We ran DFT-r2SCAN on BaPd₂InGa in P4/nmm, no. 129 and found that its states at the Fermi level is 0.55 per eV per atom.
When Ru2HfSn in P4/mmm is calculated with DFT-r2SCAN, the wavelength (dip in reflectance) is 490 nm and the reflectance (dip in reflectance) is 43 %.
We ran r2SCAN+U on Mn3Cr2V(PO4)6 in P1 and found that its elastic constant (C44) is 50.7 GPa, its elastic constant (C55) is 45.4 GPa, its elastic constant (C66) is 50.9 GPa, its elastic constant (C14) is -8.9 GPa, its elastic constant (C15) is -5.0 GPa and its elastic constant (C16) is -3.6 GPa.
When CeSeCl in P2₁/c, no. 14 is calculated with r2SCAN+rVV10, the site moments (Ce) is 1.00 μB.
We ran DFT-r2SCAN on Sc₃ZrC₂Sb₂ in P3m1, no. 156 and found that its plasma frequency is 4.35 eV, its rms Fermi velocity is 4.93 ×10⁵ m/s, its resistivity times mean free path is 15.2 ×10⁻¹⁶ Ω m², its lowest plasma frequency is 2.23 eV, its highest plasma frequency is 5.09 eV and its resistivity times mean free path along best axis is 11.9 ×10⁻¹⁶ Ω m².
When Pd8SiBi2 in C2/m is calculated with DFT-r2SCAN, the interband ε2 (0.5 eV) is 75, the interband ε2 (0.75 eV) is 48, the interband ε2 (1 eV) is 37, the interband ε2 (1.25 eV) is 29, the interband ε2 (1.5 eV) is 24 and the interband ε2 (2 eV) is 17.
We ran DFT-r2SCAN on Zn4InAs3 in R-3m and found that its nearest neighbours (Zn–As) is 2.46 Å and its nearest neighbours (In–As) is 3.25 Å.
When CsSr₂PuO₅ in Immm, no. 71 is calculated with DFT-r2SCAN, the hole mass (along a) is 1.6 m_e, the hole mass (along c) is 8.2 m_e and the hole mass (along b) is 26 m_e.
We ran r2SCAN+rVV10 on Y8GeAs3Te3 in R-3m and found that its band centre from the Fermi level (filled shells, As 4s) is -11.32 eV, its electrons per atom (filled shells, As 4p) is 3.9, its band centre from the Fermi level (filled shells, As 4p) is -3.24 eV, its electrons per atom (filled shells, Te 5s) is 1.6, its band centre from the Fermi level (filled shells, Te 5s) is -12.48 eV and its electrons per atom (filled shells, Te 5p) is 4.5.
When Ba₂AgBi₃ in Pmm2, no. 25 is calculated with r2SCAN+rVV10, the resistivity times mean free path along worst axis is 59.4 ×10⁻¹⁶ Ω m².
We ran DFT-r2SCAN on Mo2RhPt6 in C2/m and found that its states at Fermi level with spin-orbit coupling is 0.73 per eV per atom.
When Cu₂Au₆Ge in C2/m, no. 12 is calculated with DFT-r2SCAN, the reflectance (450 nm) is 57 %, the reflectance (550 nm) is 63 %, the reflectance (633 nm) is 72 % and the reflectance (650 nm) is 74 %.
When MgRh₂B in Pmma, no. 51 is calculated with DFT-r2SCAN (remark: elastically unstable), the elastic constant (C11) is 306 GPa, the elastic constant (C12) is 78.6 GPa, the elastic constant (C13) is 94.8 GPa, the elastic constant (C22) is 373 GPa, the elastic constant (C23) is 94.3 GPa and the elastic constant (C33) is 259 GPa.
When Nb₃AuGa₂ in Cmmm, no. 65 is calculated with DFT-r2SCAN, the mean Bader charge (Nb) is 0.73 e, the mean Bader charge (Au) is -1.41 e and the mean Bader charge (Ga) is -0.39 e.
We ran DFT-r2SCAN on FePtCu₂ in I4̄m2, no. 119 and found that its nearest neighbours (Fe–Cu) is 2.61 Å, its nearest neighbours (Fe–Pt) is 2.61 Å and its nearest neighbours (Pt–Cu) is 2.61 Å.
When Y₆MgSi₂Se₁₄ in P3, no. 143 is calculated with DFT-HSE06, the calculated band gap is 2.74 eV.